Calculated properties

With r²SCAN, we obtain for HfTi4Nb2 (R-3m, #166) a plasma frequency ω_p of 2.67 eV, a √⟨v_F²⟩ of 2.17 ×10⁵ m/s, a product of resistivity and mean free path of 16.4 ×10⁻¹⁶ Ω m², a ħω_p,min of 2.52 eV, an ω_p,max of 2.74 eV and a resistivity–mean free path product along the best axis of 15.2 ×10⁻¹⁶ Ω m².
With r²SCAN, we obtain for LaAgAuSi2 (I-4m2, #119) a plasma frequency ω_p of 4.53 eV, a √⟨v_F²⟩ of 7.63 ×10⁵ m/s, a product of resistivity and mean free path of 19.0 ×10⁻¹⁶ Ω m², a ħω_p,min of 4.41 eV, an ω_p,max of 4.59 eV and a resistivity–mean free path product along the best axis of 17.5 ×10⁻¹⁶ Ω m².
Calculations on PtCuZn2 (Pmmn, #59) with r²SCAN yield a plasma frequency ω_p of 7.27 eV, a √⟨v_F²⟩ of 9.40 ×10⁵ m/s, a product of resistivity and mean free path of 9.37 ×10⁻¹⁶ Ω m², a ħω_p,min of 5.86 eV, an ω_p,max of 8.32 eV and a resistivity–mean free path product along the best axis of 7.40 ×10⁻¹⁶ Ω m².
With r²SCAN, we obtain for Y3RhIn5 (P-62m) a plasma frequency ω_p of 3.09 eV, a √⟨v_F²⟩ of 5.40 ×10⁵ m/s, a product of resistivity and mean free path of 28.6 ×10⁻¹⁶ Ω m², a ħω_p,min of 2.82 eV, an ω_p,max of 3.22 eV and a resistivity–mean free path product along the best axis of 27.8 ×10⁻¹⁶ Ω m².
With r²SCAN, we obtain for Ag3In8Ga (Pm-3m, #221) a plasma frequency ω_p of 6.33 eV, a √⟨v_F²⟩ of 10.7 ×10⁵ m/s and a product of resistivity and mean free path of 13.8 ×10⁻¹⁶ Ω m².
With r²SCAN, we obtain for LaMnC2 (Amm2, #38) a plasma frequency ω_p of 2.48 eV, a √⟨v_F²⟩ of 3.91 ×10⁵ m/s, a product of resistivity and mean free path of 32.5 ×10⁻¹⁶ Ω m², a ħω_p,min of 1.78 eV, an ω_p,max of 2.78 eV and a resistivity–mean free path product along the best axis of 25.4 ×10⁻¹⁶ Ω m².
With r²SCAN, we obtain for YPd5As2 (Immm, #71) a plasma frequency ω_p of 3.15 eV, a √⟨v_F²⟩ of 3.52 ×10⁵ m/s, a product of resistivity and mean free path of 18.9 ×10⁻¹⁶ Ω m², a ħω_p,min of 2.90 eV, an ω_p,max of 3.28 eV and a resistivity–mean free path product along the best axis of 16.9 ×10⁻¹⁶ Ω m².
Calculations on K2FeIrO6 (Fm-3m, #225) with r²SCAN+U yield a plasma frequency ω_p of 1.75 eV, a √⟨v_F²⟩ of 1.81 ×10⁵ m/s and a product of resistivity and mean free path of 30.9 ×10⁻¹⁶ Ω m².
With r²SCAN, we obtain for La6PdGa3 (Pnnm, #58) a plasma frequency ω_p of 1.76 eV, a √⟨v_F²⟩ of 2.04 ×10⁵ m/s, a product of resistivity and mean free path of 34.9 ×10⁻¹⁶ Ω m², a ħω_p,min of 1.58 eV, an ω_p,max of 1.85 eV and a resistivity–mean free path product along the best axis of 32.2 ×10⁻¹⁶ Ω m².
Calculations on Ba8W3Re2O24 (R-3m) with r²SCAN yield a plasma frequency ω_p of 0.39 eV, a √⟨v_F²⟩ of 0.66 ×10⁵ m/s, a product of resistivity and mean free path of 245 ×10⁻¹⁶ Ω m², a ħω_p,min of 0.07 eV, an ω_p,max of 0.48 eV and a resistivity–mean free path product along the best axis of 165 ×10⁻¹⁶ Ω m².
Calculations on TaVRu (P4/nmm) with r²SCAN yield a plasma frequency ω_p of 4.23 eV, a √⟨v_F²⟩ of 4.28 ×10⁵ m/s, a product of resistivity and mean free path of 13.5 ×10⁻¹⁶ Ω m², a ħω_p,min of 3.11 eV, an ω_p,max of 4.69 eV and a resistivity–mean free path product along the best axis of 11.1 ×10⁻¹⁶ Ω m².
Calculations on Ca2RhIrSn4 (Amm2, #38) with r²SCAN yield a plasma frequency ω_p of 3.98 eV, a √⟨v_F²⟩ of 6.29 ×10⁵ m/s, a product of resistivity and mean free path of 20.8 ×10⁻¹⁶ Ω m², a ħω_p,min of 3.46 eV, an ω_p,max of 4.68 eV and a resistivity–mean free path product along the best axis of 15.3 ×10⁻¹⁶ Ω m².